Relaxed structures from a DFT study of these cases:
- Pd in place of one Rh atom in the top plane of the Rh(111) surface
- Pd in place of one Rh atom 2.2 Å below the Rh(111) surface
- Pd in place of one Rh atom 4.3 Å below the Rh(111) surface

They can include metastable forms, forms that only their symmetry keeps from distorting, and reference structures, such as a clean host or a free molecule. Many lattices were held, and may come from another functional. Learned potentials proposed many of the starting structures, and made any amorphous part.

A slab (1 Pd and 53 Rh atoms), relaxed in rev-vdW-DF2 with the first 18 atoms held:
54
Lattice="8.0755 0 0 -4.0377 6.9936 0 0 0 24.5" pbc="T T F"
Rh 1.346 0.777 5.5
Rh 4.038 0.777 5.5
Rh 6.73 0.777 5.5
Rh 0 3.108 5.5
Rh 2.692 3.108 5.5
Rh 5.384 3.108 5.5
Rh -1.346 5.439 5.5
Rh 1.346 5.439 5.5
Rh 4.038 5.439 5.5
Rh 0 0 7.698
Rh 2.692 0 7.698
Rh 5.384 0 7.698
Rh -1.346 2.331 7.698
Rh 1.346 2.331 7.698
Rh 4.038 2.331 7.698
Rh -2.692 4.662 7.698
Rh 0 4.662 7.698
Rh 2.692 4.662 7.698
Rh 0 1.554 9.875
Rh 2.691 1.554 9.875
Rh 5.384 1.554 9.89
Rh -1.346 3.886 9.875
Rh 1.346 3.885 9.877
Rh 4.038 3.885 9.875
Rh -2.692 6.216 9.876
Rh 0 6.216 9.875
Rh 2.692 6.216 9.875
Rh 1.346 0.778 12.086
Rh 4.035 0.775 12.091
Rh 6.732 0.775 12.091
Rh 0 3.108 12.084
Rh 2.692 3.108 12.084
Rh 5.384 3.111 12.091
Rh -1.345 5.439 12.086
Rh 1.346 5.44 12.084
Rh 4.037 5.439 12.086
Rh 5.384 0 14.265
Rh -1.346 2.331 14.265
Rh 1.346 2.328 14.27
Rh 4.038 2.331 14.265
Rh -2.692 4.668 14.268
Rh -0.003 4.664 14.27
Rh 2.695 4.664 14.27
Rh -4.033 6.991 14.268
Rh -1.35 6.991 14.267
Rh -0.013 1.579 16.423
Rh 2.704 1.579 16.423
Rh 5.384 1.554 16.42
Rh -1.331 3.862 16.423
Rh 1.346 3.885 16.428
Rh 4.022 3.862 16.423
Rh 0.027 6.216 16.423
Rh 2.664 6.215 16.423
Pd -2.692 6.217 16.548

A slab (1 Pd and 53 Rh atoms), relaxed in rev-vdW-DF2 with the first 18 atoms held:
54
Lattice="8.0755 0 0 -4.0377 6.9936 0 0 0 24.5" pbc="T T F"
Rh 1.346 0.777 5.5
Rh 4.038 0.777 5.5
Rh 6.73 0.777 5.5
Rh 0 3.108 5.5
Rh 2.692 3.108 5.5
Rh 5.384 3.108 5.5
Rh -1.346 5.439 5.5
Rh 1.346 5.439 5.5
Rh 4.038 5.439 5.5
Rh 0 0 7.698
Rh 2.692 0 7.698
Rh 5.384 0 7.698
Rh -1.346 2.331 7.698
Rh 1.346 2.331 7.698
Rh 4.038 2.331 7.698
Rh -2.692 4.662 7.698
Rh 0 4.662 7.698
Rh 2.692 4.662 7.698
Rh 0 1.553 9.878
Rh 2.692 1.554 9.877
Rh 5.384 1.554 9.877
Rh -1.348 3.883 9.877
Rh 1.349 3.883 9.878
Rh 4.038 3.885 9.877
Rh -2.692 6.217 9.878
Rh 0 6.219 9.877
Rh 2.693 6.217 9.878
Rh 1.349 0.778 12.091
Rh 4.038 0.763 12.072
Rh 6.727 0.779 12.09
Rh 0 3.107 12.089
Rh 2.68 3.115 12.072
Rh 5.396 3.115 12.072
Rh -1.347 5.44 12.088
Rh 1.347 5.44 12.089
Rh 4.038 5.435 12.091
Rh 0.001 0 14.279
Rh -1.329 2.331 14.279
Rh 1.331 2.331 14.278
Pd 4.039 2.332 14.266
Rh -2.684 4.677 14.278
Rh 0.001 4.663 14.272
Rh 2.685 4.677 14.279
Rh -1.353 6.981 14.278
Rh 1.355 6.981 14.279
Rh 0 1.561 16.441
Rh -1.354 3.88 16.431
Rh 1.353 3.881 16.431
Rh -2.686 6.214 16.441
Rh -0.001 6.226 16.431
Rh 2.686 6.213 16.441
Rh 2.677 1.546 16.453
Rh 5.398 1.546 16.454
Rh 4.037 3.902 16.453

A slab (1 Pd and 53 Rh atoms), relaxed in rev-vdW-DF2 with the first 18 atoms held:
54
Lattice="8.0755 0 0 -4.0377 6.9936 0 0 0 24.5" pbc="T T F"
Rh 1.346 0.777 5.5
Rh 4.038 0.777 5.5
Rh 6.73 0.777 5.5
Rh 0 3.108 5.5
Rh 2.692 3.108 5.5
Rh 5.384 3.108 5.5
Rh -1.346 5.439 5.5
Rh 1.346 5.439 5.5
Rh 4.038 5.439 5.5
Rh 0 0 7.698
Rh 2.692 0 7.698
Rh 5.384 0 7.698
Rh -1.346 2.331 7.698
Rh 1.346 2.331 7.698
Rh 4.038 2.331 7.698
Rh -2.692 4.662 7.698
Rh 0 4.662 7.698
Rh 2.692 4.662 7.698
Rh 0 1.554 9.877
Rh 2.692 1.551 9.879
Rh 5.383 1.554 9.877
Rh -1.346 3.876 9.864
Rh 1.343 3.887 9.879
Rh 4.04 3.887 9.879
Rh -2.7 6.221 9.864
Rh 0.008 6.221 9.864
Rh 2.692 6.216 9.877
Rh 1.337 0.794 12.091
Rh 4.047 0.794 12.091
Rh 6.73 0.777 12.092
Rh 0.01 3.092 12.091
Rh 2.692 3.108 12.095
Rh 5.374 3.092 12.091
Pd -1.346 5.439 12.084
Rh 1.365 5.439 12.091
Rh 4.019 5.439 12.091
Rh 2.693 0.006 14.299
Rh -1.345 2.334 14.276
Rh 1.346 2.331 14.281
Rh 4.039 2.331 14.281
Rh 0.006 4.66 14.299
Rh 2.693 4.663 14.281
Rh 5.379 4.66 14.299
Rh -4.035 6.992 14.276
Rh 1.344 6.992 14.276
Rh -0.002 1.553 16.435
Rh 2.692 1.557 16.44
Rh 5.386 1.553 16.435
Rh -1.346 3.882 16.441
Rh 1.349 3.884 16.44
Rh 4.036 3.883 16.44
Rh -2.694 6.218 16.441
Rh 0.003 6.218 16.441
Rh 2.692 6.219 16.435
